compound & space group & case & functional & remark & result \\
\hline
ZnAg$_{2}$Y & No. 15 & - & PET-OMat-S (machine-learned potential) & - & lowest optical phonon at the zone centre (negative if imaginary) 35.67 cm⁻¹ \\
PtTaSSe$_{3}$ & No. 156 & - & rVV10 & - & lowest optical phonon at the zone centre (negative if imaginary) 22.63 cm⁻¹ \\
V$_{2}$ZrSiC$_{4}$ & No. 156 & in the ZrMo$_{2}$SiC$_{4}$ lattice & DFT-r2SCAN & - & density of states within about 0.2 eV of the Fermi level 0.307 states/eV per atom; spin polarisation near the Fermi level 84.09 %; largest spin moment on one atom 1.092 μB \\
Fe4Pt3Mn & Pmmm & - & AM05 & doubtful: it includes the strain energy of another functional's geometry & formation energy -0.05 eV/atom \\
Sc4AsTeSe3 & P1 & Cm order & DFT-HSE06 & - & density of states within about 0.4 eV of the Fermi level 0.282 states/eV per atom \\
Cd$_{3}$SnSSe$_{3}$ & No. 107 & - & MACE-MPA-0 (machine-learned potential) & - & elastic constant C44 20.65 GPa; Poisson's ratio (Hill average) 0.307; longitudinal speed of sound in a polycrystal 3.723 km/s; transverse speed of sound in a polycrystal 1.965 km/s; elastic Debye temperature 227.1 K \\
Ta2WMo6 & C2/m & - & TASK & - & calculated band gap 0.00 eV \\
β-SnS & Cmcm & -1.6% uniaxial strain along [010] & TASK & - & median energy of the optical transitions 3.637 eV \\